Computed values

r2SCAN run on diamond-cubic germanium (space group Fd-3m), substitutional C atom adjacent to a substitutional Bi atom (CGe–BiGe), at the experimental lattice parameters, charge state 0, C_3v symmetry (remark: the cell may be too small) finished: mean distance from C to 3 Ge neighbours (for the defect's C, 64-site cell, one k-point) = 2.056 Å, net spin moment = 1 μB